DFT results

With r2SCAN, we obtain for Ni substituting for Ti at the (011) twin boundary in C54 TiSi2 (substituting on the most compressed Ti site, one solute atom per 1.13 nm², with a the shortest axis and c the longest) (remark: not checked against measurements) a segregation energy from a substitutional site in bulk TiSi2 (negative if bound) of 0.08 eV.